According to PBEsol, O-deficient t-ZrO2 (P42/nmc) with 3.12% of O sites vacant and uncompensated (stress-free, Zr32O62 cell) (remark: not checked against measurements) has a shortest edge of the pseudocubic cell of 5.064 Å, a middle edge of the pseudocubic cell of 5.064 Å and a longest edge of the pseudocubic cell of 5.166 Å.

According to HSE06, m-phase ZrO2 (P21/c) containing lutetium at 12.5% and niobium at 12.5% of all cations (stress-free, one quasi-random Zr24Lu4Nb4O64 cell) (remark: not checked against measurements) has a shortest edge of the pseudocubic cell of 5.150 Å, a middle edge of the pseudocubic cell of 5.196 Å and a longest edge of the pseudocubic cell of 5.333 Å.